Calculations on orthorhombic Pt4HfScSi2 (Amm2) with r²SCAN yield a V/N of 15.9 Å3/atom.
Calculations on monoclinic AuKH2S2 (Pm) with PET-OMAD-S (machine-learned potential) yield a V/N of 18.9 Å3/atom.
With PBEsol, we obtain for Cd2Sn2HgTe5 (Cm) a V/N of 28.4 Å3/atom.
Calculations on La3HgO (Pm-3m) with PBEsol yield a V/N of 24.8 Å3/atom.